1. KLaSn2O6 (P4/mmm), at 10 GPa: PBE0@PBE calculated bandgap 4.6 eV
2. Sc3GaO6 (R3), with the lattice vectors of In3GaO6: DFT (PBEsol) calculated bandgap 3.7 eV
3. TiZrN2 (P-6m2), (10-10) in-plane biaxial strain of +1%: revTPSS calculated bandgap 0.0 eV
4. Ta2NbVC2 (P3m1): rev-vdW-DF2 calculated bandgap 0.0 eV